hydroxylated HfO₂ (monoclinic) (1̄11), 2.3 terminal + 2.3 bridging OH/nm^2, reaction O-Hf(OtBu)3* + H2O → O-Hf(OH)(OtBu)2* + tBuOH (co-reactant's ligand exchange; following O-H* + Hf(OtBu)4 → O-Hf(OtBu)3* + tBuOH; the grafted Hf is bonded to two O of the surface), 1.31 nm² cell
functional: ωB97M-V//r²SCAN+rVV10
remark: not checked against measurements
E_ads before reaction (negative = bound): -1.35 eV
ΔE_rxn from the separated reactants to the separated products: -0.13 eV
reaction energy ΔE, separated reactants → adsorbed products (before desorption): -1.47 eV
energy of desorption of the gaseous product: 1.34 eV

Ge–Si scission in SiGe by F⁻(aq) with NH₄⁺(aq) (cluster model: GeH(OH)₂-SiH₃), 3 further explicit waters, etchant at 1 mol/L, its parts already together, associative path
functional: ωB97M-V/C-PCM//B3LYP-D4
remark: this method missed its lab check; the change with temperature is unreliable; ωB97M-V's barriers for Ge and SiGe are far above those from measured etch rates
log10 k (Eyring, per bond, k in s⁻¹, 80 °C, 1 M preassociated etchant): -8.1

CH₃CH(CH₃)OH* dissociating to CH₃CH(CH₃)O* + H* on Ir(111) at 2.5 Me-amd/nm², 1.61 nm² cell, Me-amd: N,N'-dimethylacetamidinate
functional: harmonic transition-state theory on r²SCAN+rVV10//rev-vdW-DF2
remark: the same calculation in rev-vdW-DF2 missed its lab check on clean surfaces' barriers; may be too fast, as any rise to the separated fragments isn't counted
log10 of the forward rate constant in s⁻¹ at 200 °C: 6.7
log10 of the forward rate constant in s⁻¹ at 300 °C: 7.6
log10 of the forward rate constant in s⁻¹ at 400 °C: 8.2

individual silver atom adsorbed on the (111) surface of copper under an equibiaxial compressive strain of 1.5%
functional: transition-state theory on RPBE with r²SCAN+rVV10's prefactor
remark: not checked against measurements; only a scale, as the barrier is under 3 kT
site-to-site jump frequency per path along the easiest direction at 25 °C: 3.3e+11 s⁻¹
site-to-site jump frequency per path along the easiest direction at 100 °C: 4.3e+11 s⁻¹
site-to-site jump frequency per path along the easiest direction at 250 °C: 5.7e+11 s⁻¹
site-to-site jump frequency per path along the easiest direction at 400 °C: 6.7e+11 s⁻¹

substitutional Sn on the Mo site with an adjacent H adatom in freestanding single-layer 2H-MoS₂
functional: rev-vdW-DF2
remark: a lower bound, as the guest's own compounds aren't counted; not checked against measurements
E_form (neutral), Mo-rich, μ_Sn set by α-Sn, μ_H set by H₂ gas: 5.36 eV
E_form (neutral), S-rich, μ_Sn set by α-Sn, μ_H set by H₂ gas: 2.69 eV

reaction CO₂* → CO* + O* on Si-terminated Mo₃Si(110) precovered with 3.0 CO per nm², 1.35 nm² cell
functional: rev-vdW-DF2
remark: not checked against measurements
reaction energy E_rxn, non-interacting separate adsorbates: -1.08 eV

α-quartz GeO₂, Y–Y complex (Y_Ge–Y_Ge), charge -1, spin 1/2, about C1 symmetry, nucleus: O with 2 Ge at 1.74 to 1.75 Å, 2.65 Å from the atom with the most spin
functional: PBEsol on HSE06 geometries
remark: this charge is never the stable one
¹⁷O A_iso: -0.06 MHz
¹⁷O dipolar hyperfine coupling T (A∥ = a_iso + 2T): -9.24 MHz
¹⁷O quadrupole coupling constant: -7.31 MHz
spin-up minus spin-down electron count in the atom's Voronoi cell: 0.053 electrons

monoclinic Ga₂O₃, C–Mg complex (C_O–Mg_Ga), charge 0, spin 1/2, on the O site with 3 Ga at a mean 1.91 Å and the Ga site with 6 O at a mean 2.00 Å, about C1 symmetry, nucleus: Ga with 5 O at 1.97 to 2.08 Å and 1 C at 2.02 Å, 2.02 Å from the atom with the most spin
functional: PBEsol on HSE06 geometries
remark: the isotropic part lacks core polarization
isotropic hf interaction constant a of ⁶⁹Ga: -16.1 MHz
⁶⁹Ga anisotropic hyperfine parameter b (A∥ = a + 2b): 6.66 MHz

tetragonal (P42/nmc) Hf0.75Zr0.25O2 with Ca on 3.12% of the cation sites and compensating vacancies on 1.56% of the O sites, stress-free, one quasi-random Hf23Zr8CaO63 cell
functional: r²SCAN+rVV10
mean BEC of Ca: 2.54 e
mean BEC of Hf: 5.27 e
mean BEC of Zr: 5.34 e
mean BEC of O: -2.64 e

reaction Ru(Me-amd)(CO)* → Ru(Me-amd)* + CO* on Al/Ru-terminated RuAl(110), Me-amd: N,N'-dimethylacetamidinate
functional: harmonic transition-state theory on rev-vdW-DF2
remark: this method missed its lab check on barriers
log10 of the forward rate constant in s⁻¹ at 200 °C: 7.4
log10 of the forward rate constant in s⁻¹ at 300 °C: 8.5
log10 of the forward rate constant in s⁻¹ at 400 °C: 9.2
log10 of the site-normalized backward rate constant in s⁻¹ at unit coverages, 300 °C: 4.8

H* on Si/Ti-terminated TiSi(210), axes b < c < a, the most weakly bound atom of an adsorbed layer of 10.3 H atoms/nm² (10 per cell), with the others left on the surface, most stable site
functional: rev-vdW-DF2
ν_min(H) (lowest of 3 modes, fixed host): 660 1/cm
H vib. freq. (fixed host, 2nd highest of 3 modes): 750 1/cm
wavenumber ν̃ of the highest of three localised hydrogen vibrations in a static lattice: 1445 1/cm

cubic O₃Y₂, Y monovacancy (V_Y), on the Y site with 6 O neighbours at a mean 2.28 Å, net spin 0 μB at charge -1 and 1 μB at charge -2, in a metastable form at charge -2
functional: HSE
remark: one charge is never the lowest (negative U); a lower electronic state was found; one vibration describes it poorly; the host also self-traps holes; such barriers missed their lab check, and real ones can be far lower
classical hole capture barrier at charge -2 from the configuration coordinate diagram: 0.26 eV

β-Si₃N₄(0001) surface terminated with 6.0 NH₂ and 6.0 NH per nm², band of the C-N stretch of N bonded to C and Mo (mixed with the Mo-N stretch of N bonded to C and Mo; the higher in wavenumber of 2 such; one mode per cell) at the reacting site after the step N-H* + Mo(NtBu)2(NMe2)2 → N-Mo(NtBu)2(NMe2)* + HNMe2, 1.5 nm² cell
functional: r²SCAN+rVV10
remark: not checked against measurements; the product may have lower forms
infrared intensity I⊥ (per cell, field perpendicular to the surface plane): 54 km/mol

antipolar orthorhombic (Pbca) HfO2 with N on 3.12% of the anion sites and F on 3.12% of the anion sites, stress-free, Hf32O60N2F2 cell
functional: DFT-LDA
remark: not checked against measurements
energy relative to the polar orthorhombic Pca2_1 phase: -17.1 meV per formula unit

m-O₂Zr, Mo replacing Zr (Mo_Zr), charge 0, spin 1, about C1 symmetry, nucleus: O with 1 Mo at 2.12 Å and 3 Zr at 2.16 to 2.26 Å, 2.12 Å from the atom with the most spin
functional: PBEsol on HSE06 geometries
¹⁷O A_iso: 0.14 MHz
¹⁷O dipolar hyperfine coupling T (A∥ = a_iso + 2T): -2.63 MHz
¹⁷O quadrupole coupling constant: -2.11 MHz
spin-up minus spin-down electron count in the atom's Voronoi cell: 0.052 electrons

4H-CSi, P–Ti complex (P_C–Ti_Si), 4H polytype, charge +1, on the C site with 4 Si at 1.89 Å and the Si site with 4 C at 1.88 to 1.89 Å, atom: C with 3 Si at 1.85 to 1.88 Å and 1 Ti at 1.98 Å, 2.0 Å from the defect
functional: HSE06 ΔSCF on r²SCAN geometries
remark: such values missed their lab check
C 1s core-level shift relative to the same site in the perfect crystal: -0.16 eV
ΔEB(C 1s) relative to the perfect-crystal C site average: -0.18 eV

amorphous InGaZnO_x (In/Ga/Zn molar ratio 1/1/2), O atom (of a hydroxyl; neighbours Zn at 2.05 Å (which has 5 O), Zn at 2.06 Å (4 O), In at 2.37 Å (5 O); H at 0.966 Å; 0.97 Å from the defect) at interstitial H (charge +1; as a hydroxyl; nearest metals Zn at 2.5 Å, Zn at 2.6 Å, In at 2.8 Å, Zn at 2.8 Å and Zn at 2.9 Å), 1 eV broadening, energy scale calibrated to ZnO's measured peak
functional: LAK with a full core hole on r²SCAN geometries
remark: not checked against measurements; a learned potential made the glass
O K-edge absorption cross section at the 1st of 3 peaks: 0.99 Mb
O K-edge XANES peak height (absolute cross section, 2nd of 3 peaks): 0.99 Mb
photoabsorption cross-section σ at the 3rd of 3 O K-edge peaks: 0.36 Mb

a single Na adatom on bare TiN(111), ending in Ti
functional: rev-vdW-DF2
shortest distance to an Ti atom at the most stable adsorption site: 3.29 Å
height above the topmost atom of the clean surface at the most stable adsorption site: 2.78 Å
atoms-in-molecules (AIM) charge at the lowest-energy site: 0.70 e
abs(μ_spin) on the adatom (Hirshfeld, lowest site): 0.02 Bohr magnetons

In-Zn-O in the amorphous phase (In:Zn at. ratio 1:1), Zn atom (bonded to 4 O; 3.95 Å from the defect) at interstitial H (charge +1; as a hydroxyl; nearest metals Zn at 2.5 Å, Zn at 2.6 Å, Zn at 2.6 Å, In at 2.6 Å and In at 2.8 Å)
functional: HSE06 on r²SCAN geometries
remark: such values missed their lab check; a learned potential made the glass; the sign means little, as η is near 1
⁶⁷Zn quadrupole coupling C_Q (eQV_zz/h): -23.7 MHz

bare Co(0001), ordered monolayer of the thiol C6H5F9S (R-SH → RS* + ½ H2, R = 1H,1H,2H,2H-perfluorohexyl), 3.17 molecules per nm², 1 per cell
functional: rev-vdW-DF2
remark: not checked against measurements
grafting energy per molecule from the vapour onto the ungrafted surface (favourable when negative): -2.09 eV
areal reaction energy ΔE/A (uncoated surface and gas as reference, ΔE < 0 favorable): -6.6 eV/nm²
work function Φ of the uncoated substrate: 5.23 eV

periclase (MgO), B–Ga complex (B_Mg–Ga_Mg), charge +2, atom: B with 3 O at 1.41 Å and 3 Mg at 2.44 Å, part of the defect
functional: r²SCAN ΔSCF
remark: such values missed their lab check, which had only other elements
B 1s core-level binding energy shift relative to substitutional B on the Mg site in charge state +1: 0.27 eV
initial-state B 1s binding-energy shift with respect to the B_Mg defect with charge +1: 0.25 eV
final-state relaxation contribution to the B 1s BE shift (reference: B on the Mg sublattice at charge +1): 0.02 eV

reaction Al(CH₃CH(CH₂)CH₃)3Cl* → Al(CH₃CH(CH₂)CH₃)3* + Cl* on Al-terminated D023-ZrAl₃(110)
functional: RPBE//rev-vdW-DF2
remark: a reactant or product has no intact minimum
reaction barrier measured from the adsorbed reactant: 0.47 eV

amorphous InGaZnO_x (In/Ga/Zn molar ratio 2/1/2), O atom (bonded to 1 In, 1 Ga and 2 Zn at 1.91 to 2.24 Å), defect-free, quenched sample 7
functional: LAK on r²SCAN geometries
remark: such values missed their lab check; a learned potential made the glass
¹⁷O quadrupolar coupling constant C_Q: 2.14 MHz

the reaction Mo(C6H6)2* → Mo(C6H6)* + C6H6* on Mo(321)
functional: harmonic transition-state theory on RPBE//rev-vdW-DF2
remark: close to its periodic image, so may depend on the cell's size; the barrier may be too low, as DFT didn't follow the whole path; DFT didn't follow the whole path; an earlier saddle may be higher
log10 of the reaction probability per incident gas molecule at 300 °C: 0.0

substitutional lithium on an titanium site in a-Ti₄₂Si₈N₅₀, mean over sites
functional: PBEsol on r²SCAN geometries
remark: not checked against measurements; a learned potential made the glass
substitutional energy with respect to bulk lithium and bulk titanium: 1.27 eV

amorphous InGaZnO_x (In/Ga/Zn molar ratio 2/1/3), O atom (neighbours Zn at 1.90 Å (which has 4 O), Zn at 1.95 Å (4 O), Zn at 1.96 Å (4 O), In at 2.16 Å (6 O); 2.7 Å from the defect) at an O vacancy holding one H (charge -1; as H on metal; the missing O was bonded to 2 In, 1 Ga and 1 Zn; nearest metals In at 1.8 Å, In at 2.2 Å, Ga at 2.4 Å, Zn at 2.8 Å and Zn at 3.4 Å)
functional: LAK on r²SCAN geometries
remark: such values missed their lab check; a learned potential made the glass; it may ionize in a larger cell; metals trap two of the electrons, and in HSE06 such forms are almost never as stable as charge +1; includes a lasting rearrangement of the glass
¹⁷O quadrupolar coupling constant C_Q: 1.33 MHz
ηQ: 0.59

wurtzite AlN [P63mc], Hf on Al's site next to Sc on Al's site, charge -1, spin 1, about Cs symmetry, nucleus: N with 2 Al at 1.80 Å, 1 Hf at 2.05 Å and 1 Sc at 2.15 Å, 2.05 Å from the atom with the most spin
functional: PBEsol on HSE06 geometries
isotropic hyperfine parameter A_iso of ¹⁴N: -1.58 MHz
nitrogen-14 anisotropic hyperfine parameter (A∥ − a)/2: -0.66 MHz
quadrupolar coupling constant CQ for nitrogen-14: -0.69 MHz
spin-up minus spin-down electron count in the atom's Voronoi cell: 0.098 electrons

cubic AlNi [Pm3̄m, no. 221], randomly distributed Cu_Ni substitutional defects, 6.1 per 100 lattice sites, or 12% of the Ni sites
functional: GGA-PBEsol
closest Cu···Cu contact: 2.84 Å
minimum interatomic distance r_min for Cu-Ni pairs: 2.82 Å
minimum interatomic distance r_min for Cu-Al pairs: 2.48 Å
closest Ni···Ni contact: 2.82 Å
minimum interatomic distance r_min for Ni-Al pairs: 2.44 Å
closest Al···Al contact: 2.79 Å

Al₂SiO₅ in the amorphous state, reaction Al-O + H2 → Al-H + H-O of one molecule with one Al-O bond, at one 1.7 Å bond picked for a low transition state and for a low product, with the attacked Al bonded to 4 O, and the leaving O to 2 Al at an angle of 126° to the bond, before the molecule comes
functional: r²SCAN+rVV10
remark: a learned potential made the glass
atoms-in-molecules (AIM) charge on the Al undergoing attack: 2.48 e
Bader charge on the leaving O atom: -1.62 e

hydroxylated α-Al2O3(0001), with 15.3 bridging OH per nm², N atom (in a molecule with no bond to the surface; bonded to 2 C) of intact adsorbed 1,2,4-triazole, coverage 0.73 per nm²
functional: PBEsol ΔSCF on r²SCAN+rVV10 geometries
remark: not checked against measurements
core-level N 1s binding-energy shift (relative to N bonded to 2 C in gaseous triazole): -1.40 eV

SiH₂Br_ad → SiHBr_ad + H_ad on the (010) facet of ScSi terminated by both Sc and Si (axis lengths c < a < b)
functional: harmonic transition-state theory on optB88-vdW//rev-vdW-DF2
remark: the same calculation in rev-vdW-DF2 missed its lab check on barriers; the saddle has no imaginary mode on a rigid slab; a lower minimum than the products' lies just after the saddle
log10 of the site-normalized backward rate constant in s⁻¹ at unit coverages, 300 °C: 13.1

wurtzite GaN [P63mc], In on Ga's site next to Mg on Ga's site, charge 0, spin 1/2, about C1 symmetry, nucleus: N with 3 Ga at 1.91 Å and 1 Mg at 2.05 Å, with the most spin
functional: HSE
remark: may not be the lowest state of this charge; the cell is far too small for this state; sensitive to the k-mesh
isotropic hyperfine parameter A_iso of ¹⁴N: 2.69 MHz
nitrogen-14 anisotropic hyperfine parameter (A∥ − a)/2: 4.06 MHz
quadrupolar coupling constant CQ for nitrogen-14: -1.35 MHz
quadrupolar asymmetry parameter ηQ: 0.03
spin-up minus spin-down electron count in the atom's Voronoi cell: 0.077 electrons
local s-channel spin population (PAW-sphere projection): 0.002 electrons